Compound & Space group & Method & Remark & Energy of mixing from Ca2SnO4 and Ca2SnS4 in the Pbam structure [meV/atom] \\
\hline
Ca$_{2}$SnS$_{3}$O & Pmc2$_{1}$ & hybrid DFT (HSE06) & doubtful: the cell and its end members may not have kept one structure & 185.4 \\